Simulation summary

## Ir-Sn compound IrSn₂ [Fm3̄m]
PBEsol results
E_form: -0.31 eV/atom

## HfZrCoSi2 [C2/m]
LDA results
remark: doubtful: it includes the strain energy of another functional's geometry
E_form: -0.97 eV/atom

## C₂N₂Nb₃Zr [P4/mmm]
SG4 results
remark: doubtful: it includes the strain energy of another functional's geometry
E_form: -1.05 eV/atom

## HNSr₂ [R3̄m]
HSE06 results
E_form: -0.61 eV/atom